DFT results

| Formula | Symmetry | Case | Method | Result |
|---|---|---|---|---|
| Mg2Pb3S3Se2 | Imm2 | +2% biaxial strain in the (001) plane | HSE | longest center-to-vertex distance in the Pb coordination polyhedron 3.165 Å; lattice strain Δd/d0 of the (001) planes -1.333 % |
| PbO2 | Pnma, No. 62 | uniaxial [010] strain of +2% | r²SCAN | longest center-to-vertex distance in the Pb coordination polyhedron 2.343 Å; average lateral strain -0.682 % |
| Pb5HgS6 | C2/m, No. 12 | -0.8% (001) biaxial strain | HSE | longest center-to-vertex distance in the Pb coordination polyhedron 3.144 Å; lattice strain Δd/d0 of the (001) planes 0.845 % |
| Cs2PbZn2S4 | C2/m, No. 12 | +0.8% (001) biaxial strain | r²SCAN | longest center-to-vertex distance in the Pb coordination polyhedron 3.107 Å; lattice strain Δd/d0 of the (001) planes -0.557 % |
| Pb2CdSnSe2S2 | Pm, No. 6 | +0.8% (100) biaxial strain | r²SCAN | longest center-to-vertex distance in the Pb coordination polyhedron 3.271 Å; lattice strain Δd/d0 of the (100) planes -0.543 % |
| β-PbO | - | 2 GPa | r2SCAN+rVV10 | longest center-to-vertex distance in the Pb coordination polyhedron 2.460 Å; volume strain εV -5.815 % |
| PbSi5 | Fmm2, No. 42 | 0.5 GPa | r²SCAN | longest center-to-vertex distance in the Pb coordination polyhedron 2.687 Å; volume strain εV -0.694 % |
| TlPbI3 | Cmcm | +1.2% biaxial strain in the (001) plane | r²SCAN | longest center-to-vertex distance in the Pb coordination polyhedron 3.266 Å; lattice strain Δd/d0 of the (001) planes -0.914 % |
| Pb3STe2 | Immm | +1.5% biaxial strain in the (010) plane | HSE | longest center-to-vertex distance in the Pb coordination polyhedron 3.319 Å; lattice strain Δd/d0 of the (010) planes -0.245 % |
| Pb7SnS6Se2 | P2/m | -1.5% biaxial strain in the (100) plane | HSE | longest center-to-vertex distance in the Pb coordination polyhedron 3.039 Å; lattice strain Δd/d0 of the (100) planes 1.085 % |
| Pb6S2SeTe3 | Pmmm, No. 47 | -0.75% (001) biaxial strain | HSE | longest center-to-vertex distance in the Pb coordination polyhedron 3.214 Å; lattice strain Δd/d0 of the (001) planes 0.504 % |